Calculated properties

Ca2MnI6 in R-3, atomically thin sheet, 2-layer; rVV10; conduction band minimum below the vacuum level: 4.21 eV
SrCaAuAl in Amm2; LDA; electronic density of states near the Fermi level (within about 0.4 eV): 0.770 states/eV per atom
TiPd5Cu2 in I4/mmm, (100) surface, 5.9 Å film; HSE; workfunction: 4.61 eV
Hf3CrAl2C2 in P3m1, neutral point defect V_Al (12-fold site), 32-atom cell, μi = μi(pure element); r²SCAN; defect formation enthalpy ΔHf: 2.99 eV
HfTaAu in P4/nmm; PET-OMAD-S (machine-learned potential); bulk modulus B: 155 GPa
InBiTe in Pnma, Br substituting for Te, 1 in 8; HSE; calculated maximum gap around the Fermi energy: 0.610 eV; calculated energy separation between the highest filled and lowest empty states: 0.000 eV
Ga2Al3As5(010) surface in Cm, thickness t = 4.0 Å; r2SCAN+D3(BJ); conduction band minimum below the vacuum level: 3.63 eV
Zr2RuZn3 in R-3m, neutral point defect Zr_Ru, 24-atom cell, μi = μi(pure element); TM (remark: doubtful: it includes the strain energy of another functional's geometry); defect formation enthalpy ΔHf: 1.04 eV
Ca2Pd4Ga3Si in P-4m2; MACE-MPA-0 (machine-learned potential) (remark: doubtful: it relaxed to a cell whose proportions differ from the given one's by over 8%); formation energy: -0.73 eV per atom
Zr2TiIn in P4/mmm, neutral point defect V_Zr, 32-atom cell, μi = μi(pure element); GGA-PBEsol; defect formation enthalpy ΔHf: 2.23 eV
Nb3In in P4/mmm, neutral In vacancy, 32-atom cell; r²SCAN; electronic density of states near the Fermi level (within about 0.4 eV): 0.651 states/eV per atom
Mg2MoPd9 in P4/mmm, neutral point defect Pd_Mo, 48-atom cell, μi = μi(pure element); r²SCAN; defect formation enthalpy ΔHf: 0.01 eV
Ru4Zn2GaGe in P4/mmm, neutral Ru-on-Ge antisite, 32-atom cell, from the pure elements; vdW-DF-C09 (remark: doubtful: it includes the strain energy of another functional's geometry); defect formation enthalpy ΔHf: 1.75 eV
Pd5HgSe in P4/mmm, I substituting for Se, 1 in 4; r2SCAN+SOC; electronic density of states near the Fermi level (within about 0.4 eV): 0.381 states/eV per atom
orthorhombic ZnSiN2 in Pna21, point defect Ni_Zn, sublattice concentration 1/8; HSE; calculated maximum gap around the Fermi energy: 3.661 eV; calculated energy separation between the highest filled and lowest empty states: 3.661 eV; total spin moment per cell: 2 μ_B; maximum atom-resolved spin moment: 1.660 μ_B
Nb2W3Mo2 in R-3m, neutral W vacancy (next to 6 Mo and 2 W), 28-atom cell; GGA-PBEsol; electronic density of states near the Fermi level (within about 0.4 eV): 0.630 states/eV per atom